Computed values

Calculations on HfCl4 adsorbed on a full inhibitor layer of aniline (bound by aniline → C6H6N* + ½ H2; 4.3 per nm²), less one molecule per cell, on NiAl (110), bare (surface cell area 0.92 nm²) with transition-state theory on rev-vdW-DF2//r2SCAN+rVV10 (remark: not checked against measurements; with estimated vibrations) yield an Arrhenius E_des for intact molecular desorption at 250 °C of 0.42 eV, a log10 k_des (k_des in s⁻¹) for desorption of the intact molecule at 150 °C of 11.3, a log10 k_des (k_des in s⁻¹) for desorption of the intact molecule at 250 °C of 12.3 and a log10 k_des (k_des in s⁻¹) for desorption of the intact molecule at 350 °C of 12.9.
Calculations on an O vacancy near the interface of amorphous Al2O3 on amorphous SiO2 (0.6 Å into the amorphous Al2O3 from interface 1) with DFT-r2SCAN (remark: one site in one model; shallow levels aren't counted; a lower structure may be missing) yield a thermodynamically stable charge state with EF at the valence band maximum of amorphous Al₂O₃ of 2 e and a stable charge q with the Fermi energy at the amorphous Al₂O₃ conduction-band edge of 0.00 e.
With ωB97M-V/C-PCM//B3LYP-D4 with no outer waters, we obtain for Cl⁻ binding to [In(H₂O)₆]³⁺ in water to give [InCl(H₂O)₅]²⁺ and H₂O (remark: the same calculation in ωB97M-V/SMD missed its lab check) a log K for binding at 25 °C of 16.6.
Calculations on the step in which adsorbed CHCHCCHCHO and adsorbed O react to give adsorbed CHCHCCHCO and adsorbed OH on Cu(111) with RPBE//rev-vdW-DF2 yield a transition-state energy relative to the separately adsorbed reactants of 1.17 eV.
With rev-vdW-DF2, we obtain for SiF₄ on an initially clean (110) surface of RuAl (coverage 1.00 per nm², reacted: split into SiF3 (on Ru) and F (on Al and Ru), 1 Si-F bond opened) (remark: the same calculation in r2SCAN+rVV10 missed its lab check; other products may be lower) an adsorption energy with surface reaction, referenced to the gas-phase molecule (exothermic negative) of -0.78 eV.
With ωB97M-V//PBE0-D3(BJ), we obtain for the gas-phase reaction Zn(NEt2)2 + HF → ZnF(NEt2) + HNEt2 (remark: not checked against measurements) a ΔH_298K for the reaction of -51.2 kJ/mol, a reaction Gibbs energy, ΔrG, at T = 298 K and p = 1 bar of -65 kJ/mol, a reaction Gibbs energy, ΔrG, at T = 500 K and p = 1 bar of -75 kJ/mol and a reaction Gibbs energy, ΔrG, at T = 700 K and p = 1 bar of -86 kJ/mol.
With HSE06//r2SCAN+rVV10, we obtain for the removal of one surface atom as H2O(g) on wurtzite ZnO(101̄0) (initially clean) at a coverage of 4.5 HBr/nm² (1.34 nm² supercell) (remark: not checked against measurements; an upper bound) an energy required for removal at the least strongly held site found, any ligands being taken from the surface of 1.93 eV.
Calculations on the reaction Si-H + H2S → Si-SH + H2 of one molecule with one Si-H bond in hydrogenated amorphous silicon carbonitride (a-SiCN:H, 39 at.% H, Si₃₆N₂₂C₂₈H₅₄ cell) (at one 1.5 Å bond picked for a low product, with the attacked Si bonded to 1 H, 1 N and 2 C, and the leaving H to 1 Si) with PBE0-D3(BJ) on r2SCAN+rVV10 geometries (remark: not checked against measurements; the glass is a bond-switching model) yield an energy of the unreacted molecule adjacent to the bond vs. the isolated molecule and guest-free glass of -0.47 eV.
With transition-state theory on RPBE//r2SCAN+rVV10, we obtain for the reaction Ga(CH3)2* + H* → GaCH3* + CH4(g) (elimination from an adsorbed fragment; the group's CH3 leaves with the other site's H) at neighbouring atoms of two dimers in one row (Ge-Ga(CH3)2 and Ge-H) on Ge(001)-(2×1):H surface, apart from the reacting sites (2.56 nm² supercell) (remark: not checked against measurements) a base-10 logarithm of the barrier-crossing rate constant in s⁻¹ at 300 °C of -1.4, a base-10 logarithm of the barrier-crossing rate constant in s⁻¹ at 400 °C of 0.7 and a base-10 logarithm of the barrier-crossing rate constant in s⁻¹ at 500 °C of 2.3.
Calculations on the reaction CF* → C* + F* on Mo(110) with optB88-vdW//rev-vdW-DF2 (remark: the same calculation in rev-vdW-DF2 missed its lab check) yield an Ea from the adsorbed reactant of 0.62 eV.
With DFT-HSE06, we obtain for interstitial O in beta-Si3N4 in P63/m (in its lowest form at each charge) (remark: a doubtful state; it may have changed its form; not checked against measurements) a defect level E(0/-2) − Ev, (001) biaxial strain of +2% of 2.211 eV.
With RPBE//r2SCAN+rVV10, we obtain for the reaction O-H* + O-Zr(NMe2)3* → (O)2Zr(NMe2)2* + HNMe2 (later ligand exchange; following O-H* + Zr(NMe2)4 → O-Zr(NMe2)3* + HNMe2; the grafted Zr is bonded to one O and one OH of the surface) on amorphous InGaZnO₄ with an areal OH density of 6.9 groups/nm² (1.16 nm² supercell) (remark: r2SCAN+rVV10 missed its lab check on barriers; a lower path may exist; may be largely strain; one patch of a glass that a learned potential made; the saddle may be that of another motion) a barrier height with respect to an intermediate of 0.09 eV.